Computed values

Crystal  Symmetry  Method  Density of states within about 0.4 eV of the Fermi energy [states/eV per atom]  Electron spin polarization in an energy window around E_F [%]  Maximum local spin moment [μB]
ruthenium silver copper oxide RuAgCuO₄  Imma, #74  r2SCAN+rVV10  0.234  -10.73  1.598